{"compound": "orthorhombic nickel germanide", "space_group": "Pnma", "method": "PBE", "density of states within about 0.2 eV of the Fermi level [states/eV per atom]": 0.322}
{"compound": "tetragonal CuTa", "space_group": "P4/mmm", "method": "PBE+rVV10L", "density of states within about 0.2 eV of the Fermi level [states/eV per atom]": 0.881, "shear modulus (Hill average) [GPa]": 55.86, "Young's modulus (Hill average) [GPa]": 152.0, "elastic constant C11 [GPa]": 242.9, "elastic constant C12 [GPa]": 164.3, "elastic constant C13 [GPa]": 145.2}